Within SevenNet-0 (machine-learned potential), ScNi4Cu (space group F-43m) is found to have an energy of formation of -0.31 eV/atom.

BiLaMg$_2$O$_6$ (space group R-3) was studied in PBEsol, where its energy of formation equals -2.21 eV/atom.

Within PBEsol, NbPdSi (space group Pnma) is found to have an energy of formation of -0.77 eV/atom.

Within PET-OMat-S (machine-learned potential), MgGeBi$_2$ (space group I-42d) is found to have an energy of formation of 0.11 eV/atom.

Within MACE-MPA-0 (machine-learned potential), PbAg$_2$Br$_4$ (space group C2/m) is found to have an energy of formation of -0.74 eV/atom.

Hf$_4$CB$_3$ (space group P4/mmm) was studied in LAK, where its energy of formation equals -0.56 eV/atom.

Within PBEsol, chalcopyrite AgGaSe2 (space group I-42d) is found to have an energy of formation of -0.41 eV/atom. As measured, it has a formation enthalpy of -239.4 kJ/mol (298 K, EMF).

Within PBEsol, In2Si (space group C2/m) is found to have an energy of formation of 0.18 eV/atom.

Within PBEsol, ordered Mg$_{0.2}$Hg$_{0.8}$Se$_{0.4}$Te$_{0.6}$ (space group I-4m2) is found to have an energy of formation of -0.36 eV/atom.

Within r2SCAN, Pb$_3$CGe$_2$ (space group I-4m2) is found to have an energy of formation of 0.74 eV/atom.

Hg$_5$Mg$_2$Te$_7$ (space group R3m) was studied in r2SCAN, where its energy of formation equals -0.44 eV/atom.

SnYZn$_2$N (space group P4/mmm) was studied in PBEsol, where its energy of formation equals -0.37 eV/atom.